Computed values

rev-vdW-DF2 gives the transition state for diffusion of O into the Al-terminated Al3Ta(110) surface (1.4 O atoms/nm², between its most stable site up to 2.15 Å deep and that 2.15 to 4.3 Å deep) a height of the oxygen atom over the uppermost atoms of the pristine surface of -1.03 Å, a minimum O–Al interatomic distance of 1.85 Å, a minimum O–Ta interatomic distance of 2.07 Å and a Bader net atomic charge Q(O) of -1.73 e.
rev-vdW-DF2 gives substitutional O at the Nb site 3.3 Å below the Si-terminated NbSi2(10-12) surface (optimized geometry has O off its nominal site) a height of the oxygen atom over the uppermost atoms of the pristine surface of -2.15 Å, a distance of O from the ideal lattice position of 1.48 Å, a minimum O–Si interatomic distance of 1.77 Å, a Bader net atomic charge Q(O) of -1.68 e and a maximum host-atom displacement of 0.35 Å.
rev-vdW-DF2 gives O absorbed interstitially just under the (111) surface of Ir (1.7 × 10¹⁴ O atoms/cm², most stable position in the 2.15–4.3 Å depth range) a height of the oxygen atom over the uppermost atoms of the pristine surface of -3.64 Å, a minimum O–Ir interatomic distance of 1.95 Å and a Bader net atomic charge Q(O) of -0.85 e.
rev-vdW-DF2 gives substitutional O at the Si site 3.0 Å below the Co/Si-terminated CoSi(100) surface (optimized geometry has O off its nominal site) a height of the oxygen atom over the uppermost atoms of the pristine surface of -1.90 Å, a distance of O from the ideal lattice position of 1.43 Å, a minimum O–Si interatomic distance of 1.76 Å, a minimum O–Co interatomic distance of 1.86 Å, a Bader net atomic charge Q(O) of -1.24 e and a maximum host-atom displacement of 0.34 Å.
rev-vdW-DF2 gives the transition state for diffusion of O into the Al-terminated RuAl(100) surface (1.4 O atoms/nm², between its most stable site on the surface and that up to 2.15 Å deep) a height of the oxygen atom over the uppermost atoms of the pristine surface of -0.27 Å, a minimum O–Al interatomic distance of 1.80 Å, a minimum O–Ru interatomic distance of 2.03 Å and a Bader net atomic charge Q(O) of -1.22 e.
rev-vdW-DF2 gives atomic O on the Si-terminated tetragonal WSi2(112) surface (1.2 oxygen atoms per square nanometre, energetically most favourable site) a height of the oxygen atom over the uppermost atoms of the pristine surface of 0.76 Å, a minimum O–Si interatomic distance of 1.71 Å and a Bader net atomic charge Q(O) of -1.58 e.
rev-vdW-DF2 gives O absorbed interstitially just under the (10-10) surface of Ru (1.4 O/nm², most stable site at depth ≤ 2.15 Å) a height of the oxygen atom over the uppermost atoms of the pristine surface of -1.04 Å, a minimum O–Ru interatomic distance of 1.92 Å and a Bader net atomic charge Q(O) of -0.92 e.
rev-vdW-DF2 predicts that atomic O on the Si-terminated NiSi2(111) surface (the most weakly bound atom of an adsorbed layer of 5.9 O atoms/nm² (3 per cell), with the others left on the surface, most stable site) (remark: the layer reconstructs the surface, and other reconstructions may be lower; metastable, as a structure with a displaced host atom lies lower) has a height of the oxygen atom over the uppermost atoms of the pristine surface of 1.45 Å, a minimum O–Si interatomic distance of 1.70 Å, a r(O···O) to the closest other O in the layer of 2.64 Å and a Bader net atomic charge Q(O) of -1.53 e.